Calculated properties

GGA-PBEsol gives YAgAu2 (space group I4/mmm) (remark: without LO-TO splitting) a top optical phonon of 165 cm⁻¹.

r²SCAN predicts that Cr3N2 (space group R-3m) (remark: doubtful; without LO-TO splitting) has a top optical phonon of 631 cm⁻¹.

PET-OMAD-S (machine-learned potential) predicts that RuGe2 (space group C2/m) (remark: without LO-TO splitting) has a top optical phonon of 331 cm⁻¹.

rVV10 predicts that Ga2AlTe3 (space group C2/m) (+1.2% uniaxial strain along [010]) (remark: without LO-TO splitting) has a top optical phonon of 351 cm⁻¹.

r²SCAN predicts that MgZrIrIn (space group F-43m) (+3% [110] uniaxial strain) (remark: without LO-TO splitting) has a top optical phonon of 299 cm⁻¹.

PET-OMat-S (machine-learned potential) predicts that HfNbTa2C4 (space group P2/m) (remark: without LO-TO splitting) has a top optical phonon of 696 cm⁻¹.

MACE-MPA-0 (machine-learned potential) gives HfMnAu4 (space group P4/mmm) (remark: without LO-TO splitting) a top optical phonon of 182 cm⁻¹.

LDA+SOC gives Sr2PtH4 (space group I4/mmm) (+2% equibiaxial strain in (001), other strain components zero) (remark: without LO-TO splitting) a top optical phonon of 2006 cm⁻¹.

PET-OMAD-S+D3(BJ) (machine-learned potential) gives Cd7S6Se (space group R3m) (remark: without LO-TO splitting) a top optical phonon of 305 cm⁻¹.

GGA-PBEsol predicts that Y3InO (space group Pm-3m) (remark: without LO-TO splitting) has a top optical phonon of 406 cm⁻¹.

r²SCAN gives Na8SF6 (space group R-3) (remark: without LO-TO splitting) a top optical phonon of 332 cm⁻¹.

PET-OMAD-S+D3(BJ) (machine-learned potential) gives CsAsF6 (space group R-3m) (remark: without LO-TO splitting) a top optical phonon of 675 cm⁻¹.

GGA-PBEsol predicts that Ba2CdO3 (space group Immm) (remark: without LO-TO splitting) has a top optical phonon of 377 cm⁻¹.

GGA-PBEsol gives MgZn2Ga3 (space group Cmmm) (remark: without LO-TO splitting) a top optical phonon of 244 cm⁻¹.

GGA-PBEsol gives IrPt2Cu (space group Pmmm) (remark: without LO-TO splitting) a top optical phonon of 206 cm⁻¹.

HSE gives Ni2Al (space group I4/mcm) (at 8 gigapascals) (remark: without LO-TO splitting) a top optical phonon of 560 cm⁻¹.

PET-OMat-S+D3(BJ) (machine-learned potential) gives Rb4Na2AsP (space group P-6m2) (remark: without LO-TO splitting) a top optical phonon of 164 cm⁻¹.

GGA-PBEsol gives MgCd2ZnSe4 (space group Pmm2) (remark: without LO-TO splitting) a top optical phonon of 279 cm⁻¹.

GGA-PBEsol gives CsLiZn2P2 (space group P-3m1) (remark: without LO-TO splitting) a top optical phonon of 334 cm⁻¹.

GGA-PBEsol gives Co2NbSi3 (space group P-4m2) (remark: without LO-TO splitting) a top optical phonon of 383 cm⁻¹.

r²SCAN predicts that HfZrTa2Ge2 (space group I4mm) (+1% uniaxial strain along [110]) (remark: without LO-TO splitting) has a top optical phonon of 241 cm⁻¹.

HSEsol predicts that Cd5SSe3Te (space group R3m) (remark: without LO-TO splitting) has a top optical phonon of 286 cm⁻¹.

r²SCAN predicts that K2CdGeS4 (space group I-4) (remark: without LO-TO splitting) has a top optical phonon of 384 cm⁻¹.

HSE gives BaPtZn2Sn (space group I4mm) (remark: without LO-TO splitting) a top optical phonon of 160 cm⁻¹.